First-principles data

PBEsol ΔSCF on r²SCAN+rVV10 geometries gives a Mo atom (in Cl4Mo; bonded to 4 Cl, and to 2 O of the surface) of the adsorbed product of the step O-H* + MoCl5 → O-MoCl4* + HCl on surface-hydroxylated m-HfO₂(1̄11) (2.3 OH_t and 2.3 OH_br per nm²) (coverage = 0.76/nm2) (remark: not checked against measurements; the product may have lower forms; about the mean of a spin-split line; functionals disagree widely; less sure for a transition metal in a compound) a core-level Mo 3d5/2 binding-energy shift (relative to Mo bonded to 6 C in gaseous hexacarbonylmolybdenum) of 1.42 eV.